formula  symmetry  case  method  remark  result
bare cubic TaN(100), distorted  -  F atom (bonded to W) of intact adsorbed WF6, coverage 0.65 per nm²  RPBE ΔSCF on r2SCAN+rVV10 geometries  its lab check passed, but had no case like this; the thin slab distorts; the surface is metastable, as it has a lower form; a lower magnetic state wasn't used; the slab is probably too thin, so it may be 0.4 eV off; a bond of the surface opens  binding energy of the F 1s photoemission line (zero at the Fermi level, calibrated using one measured line) 683.54 eV
RuAl  Pm-3m  Ti_Al-C_i pair, CsCl structure type, 108-site supercell model, r = 3.39 Å, 2 common host neighbors, C next to 2 Al and 4 Ru  r²SCAN  not checked against measurements  binding energy E_b (positive values indicate an attractive interaction) -0.007 eV
amorphous oxide of In and Zn in the atomic ratio 1:5  -  O atom (bonded to 1 In and 3 Zn; 2.80 Å from the defect) at an O vacancy (charge +2; the missing O was bonded to 3 In and 1 Zn; nearest metals In at 2.3 Å, In at 2.4 Å, In at 2.7 Å, Zn at 2.8 Å and Zn at 3.2 Å)  HSE06 on r2SCAN geometries  such values missed their lab check; a learned potential made the glass  ¹⁷O QCC (C_Q) 4.55 MHz
clean Si(001)-(2×1) surface  -  band of the twist of GeH2 bonded to two Ge (one mode per cell) at the reacting site after the step Ge2H6(g) → Ge2H5* + H* (at the two atoms of one dimer (bare Si and bare Ge)), cell covering 2.4 square nanometres  rev-vdW-DF2  the product may have lower forms  harm. freq. 585 cm^-1
a-In–Ga–Zn–O with cation ratio In:Ga:Zn = 5:1:3  -  O atom (neighbours Ga at 1.97 Å (which has 5 O), Zn at 2.04 Å (4 O), In at 2.09 Å (5 O), In at 2.33 Å (7 O)), undefected host, quenched structure no. 5, broadening width 1 eV, energies corrected to reproduce the experimental peak in ZnO  LAK with a full core hole on r2SCAN geometries  such values missed their lab check; a learned potential made the glass  oxygen K-edge XAS onset (0.25 Mb cross-section threshold) 531.57 eV; O K-edge XAS centroid (528–548 eV) 538.83 eV; O K-edge XANES peak energy (peak 1 of 2) 532.9 eV; energy of the 2nd of 2 maxima in the oxygen K-edge X-ray absorption spectrum 541.3 eV
bare IrO2(110)  -  etch step *Ir + *OH + HCl(g) → *Ir-Cl + H2O(g) (HCl turning OH into H2O; once the site has reacted with 1 HCl), 1.20 nm² cell  rev-vdW-DF2//r2SCAN+rVV10  not checked against measurements; other bonds change too  overall reaction energy at the most favorable site found, separated reactants to separated products -0.22 eV
Co  P6₃/mmc  step along the [1-210] direction, of the type produced by an offcut toward (10-10), on the (10-11)-oriented surface, (30-32) vicinal slab, no reconstruction, step height 1 layer, terrace width 12.5 Å, short first interlayer spacing on the terrace, lowest-energy step-edge termination (PBEsol), minimum coordination number 8 at Co, evaluated at the Co site of coordination number 10 within 2.92 Å  PBEsol  -  outward relaxation perpendicular to the vicinal surface relative to the bulk-terminated position 0.03 Å; average relative bond-length change Δd/d_bulk 0.0 %; centre of the occupied d band (ε_d − E_F) -2.10 eV; atomic moment μ_at 1.66 μB
OH-terminated amorphous Al₂O₃ (7.2 OH nm⁻²)  -  N atom (in C12H33HfN4; bonded to 2 C and Hf; one of 3 alike) of reacted Hf(NEtMe)4 (turned into C12H33HfN4 (with H from the slab, on O)), at a coverage of 0.45/nm²  PBEsol ΔSCF on r2SCAN+rVV10 geometries  not checked against measurements; one small patch, and a learned potential made the glass; the surface is metastable, as it has a lower form; other products may be lower  N 1s CLS (reference: N bound to 2 C and 1 Hf in gas-phase TEMAHf) 0.07 eV
4H-polytype SiC(0001) with every topmost Si atom bearing one OH  -  ordered monolayer of the aminosilane C15H36N2Si (O-H* + R-SiMe2(NMe2) → O-SiMe2R* + HNMe2, R = 11-aminoundecyl), coverage 2.44 molecules nm⁻², 1 per surface cell  optB88-vdW on rev-vdW-DF2 geometries  this kind of calculation missed its lab check; on the hexagonally stacked one of this polytype's two terraces; such changes were mostly too negative; the uncoated slab has two close forms, which differ in work function  coating-induced vacuum level shift without band bending 0.60 eV
interstitially incorporated Na in amorphous HfSiO₄  -  total charge +1, E_F halfway between the band edges, sample mean over cells with the metal at each cell's lowest-energy site  HSE06 on r2SCAN geometries  not checked against measurements; a learned potential made the glass; the glass settled further in some cells  solution energy relative to an isolated Na atom -3.79 eV
oxygen vacancy (V_O) close to the interface of ZnO(11-20) with amorphous Al₂O₃  -  at a depth of 0.5 Å in the ZnO from interface 1, with 1 Al + 3 Zn as nearest neighbors  HISS  one site in one model; the same calculation in HSE06 missed its lab check  thermodynamic charge transition level ε(+2/0) referenced to the ZnO valence band maximum 2.74 eV
single W adatom on a coherently strained Zn bilayer on a substrate of Cu(100)  -  -  PBEsol  the same calculation in r2SCAN+rVV10 missed its lab check on metal adatoms; a lower site may have been missed; the adatom is metastable, as it's lower once it enters or rearranges the surface; the adatom is partly embedded, or the surface buckles under it; functionals disagree on its spin; the added element's arrangement is assumed  energy of adsorption from the free atom (negative for stable adsorption) -4.595 eV
the gas-phase insertion Mo((CH3)3CN)2Cl2 + SiCl2 → Mo((CH3)3CN)2(SiCl3)Cl  -  -  r2SCAN-D4//ωB97X-D3(BJ)  the same calculation in ωB97M-V missed its lab check on transition metals' reaction enthalpies  298 K reaction enthalpy -160.6 kJ/mol
amorphous oxide of In and Ga in the atomic ratio 1:5  -  Ga atom (with a share of the trapped electrons; neighbours O at 1.90, 1.91 and 1.95 Å; nearest metal Ga at 2.50 Å; 1.36 Å from the defect) at an O vacancy (charge 0; the missing O was bonded to 3 Ga; nearest metals Ga at 1.4 Å, Ga at 1.8 Å, Ga at 2.2 Å, Ga at 3.4 Å and Ga at 3.4 Å)  HSE06 ΔSCF on r2SCAN geometries  not checked against measurements; a learned potential made the glass  core-electron binding energy shift ΔCEBE of Ga 2p from the Ga mean in the defect-free film -0.47 eV
fluorinated β-Ga2O3(010), with 11.6 F per nm²  -  ligand transfer F* + GaCl3 → Cl* + GaFCl2, which hands Cl to a top Ga atom (originally bonded to 3 F and 2 O), 1.37 nm² cell  rev-vdW-DF2//r2SCAN+rVV10  not checked against measurements; the surface is metastable, as it has a lower form  relative energy of the most stable bound configuration found, referenced to the separated reactants -1.70 eV
wurtzite AlN  P6₃mc  complex formed by Ca substituting for Al and B substituting for Al, charge +1, spin 1, about C1 symmetry, nucleus: N with 3 Al at 1.90 to 1.92 Å and 1 Ca at 2.25 Å, 3.15 Å from the atom with the most spin  r2SCAN on HSE06 geometries  -  ¹⁴N nuclear quadrupole coupling constant 4.67 MHz; net spin within the atom's Voronoi cell 0.685 electrons